cubic Fe13Ge3 (Pm-3m), point defect Bi_Fe (site 2 of 4), 1 in 26 by r2SCAN -> D(E) averaged from about 0.4 eV below to about 0.4 eV above E_F 0.703 states/eV per atom, degree of spin polarisation around E_F -49.49 %, total magnetic moment per cell 63.41 Bohr magnetons, largest single-site spin moment (m_max) 2.888 Bohr magnetons
CoIn6 (P4/mmm), neutral In vacancy (site 3 of 3), 28-atom cell by PBEsol -> D(E) averaged from about 0.4 eV below to about 0.4 eV above E_F 0.581 states/eV per atom
hexagonal HfIrIn (P-62m), neutral point defect Ir_In, 27-atom cell by r2SCAN -> D(E) averaged from about 0.4 eV below to about 0.4 eV above E_F 0.513 states/eV per atom
Zr4TaN4 (I4/m), neutral Zr vacancy, 36-atom cell by r2SCAN+SOC -> D(E) averaged from about 0.4 eV below to about 0.4 eV above E_F 0.359 states/eV per atom
W3Ag (Pm-3m), V substituting for W, 1 in 24 by r2SCAN+SOC -> D(E) averaged from about 0.4 eV below to about 0.4 eV above E_F 0.614 states/eV per atom
Hf2CrIn (P4/mmm) by HSE06 -> D(E) averaged from about 0.4 eV below to about 0.4 eV above E_F 0.413 states/eV per atom
MnCo2Ge (Fm-3m), Ir substituting for Mn, 12.5% Ir by PBEsol (remark: doubtful: the average over energy may be far from the value at the Fermi level itself, and can even change the other way) -> D(E) averaged from about 0.4 eV below to about 0.4 eV above E_F 0.508 states/eV per atom, degree of spin polarisation around E_F 29.34 %
tetragonal Pd5InGe (P4/mmm), point defect Ag_Pd (12-fold site), 1 in 20 by HSE06 -> D(E) averaged from about 0.4 eV below to about 0.4 eV above E_F 0.202 states/eV per atom